According to DFT-r2SCAN, Al4 Ca2 O9 Sr1 [R32, #155] has a formation energy per atom of -3.2 eV atom⁻¹.